First-principles data

r2SCAN on HSE06 geometries predicts that Ti incorporated on the Mg sublattice (Ti$_\text{Mg}$) in MgO (magnesium oxide) (Fm$\bar{3}$m, #225) (charge +1, spin 1/2, about D4h symmetry, nucleus: Ti with 6 O at 2.01 to 2.09 Å, part of the defect and with the most spin) (remark: transition-metal guests' couplings missed their lab check; the orbital term is left out, and may be large; in a test radical the isotropic part was over 25% off the all-electron value) has an A$_{dip}$(⁴⁷Ti) (A∥ = A$_{iso}$ + 2A_dip) of 16.4 MHz.

r2SCAN on HSE06 geometries predicts that Ta on Ti's site in rutile TiO2 (P42/mnm) (charge 0, spin 1/2, about C2v symmetry, nucleus: Ti with 6 O at 1.86 to 2.03 Å, 2.86 Å from the atom with the most spin, the lower in isotropic coupling's size of 2 such) (remark: hardly checked against measurements for such a metal; the defect's images may have set the spin's place; the orbital term is left out, and may be large; in a test radical the isotropic part was over 25% off the all-electron value) has an A$_{dip}$(⁴⁷Ti) (A∥ = A$_{iso}$ + 2A_dip) of -1.51 MHz.